Formula	Space group	Functional	Result
Ba<sub>2</sub>HfTe<sub>2</sub>S<sub>2</sub>	No. 139	r2SCAN+rVV10	quadrupole coupling size (S) 2.06 MHz; highest NQR line (S) 1.03 MHz
Pd3CuIn2	P4/mmm	r2SCAN meta-GGA	nearest neighbours (Pd–Cu) 2.68 Å; nearest neighbours (Pd–In) 2.75 Å
CaPt<sub>2</sub>In<sub>2</sub>	No. 11	r2SCAN meta-GGA	reflectance (450 nm) 55 %; reflectance (550 nm) 60 %; reflectance (633 nm) 62 %; reflectance (650 nm) 63 %
Cs<sub>2</sub>LaMg<sub>3</sub>F<sub>12</sub>	No. 166	r2SCAN meta-GGA	net moment 0.1 μB per atom
Li<sub>5</sub>Mn<sub>5</sub>O<sub>12</sub>	No. 12	r2SCAN+U	net moment 0.0 μB per atom
xenon tetrafluoride	No. 14	r2SCAN meta-GGA	r2SCAN gap without the coupling 3.66 eV
Ti<sub>6</sub>Nb<sub>2</sub>Pd	No. 2	r2SCAN meta-GGA	resistivity times mean free path along worst axis 28.4 ×10⁻¹⁶ Ω m²
Y<sub>2</sub>FeNpO<sub>8</sub>	No. 65	r2SCAN+U shifted to the HSE06 gap	refractive index at long wavelengths 2.18; electronic permittivity 4.75; refractive index at 589 nm 2.29; birefringence at long wavelengths 0.251; birefringence at 589 nm 0.297; onset of direct absorption at 1 per μm 2.81 eV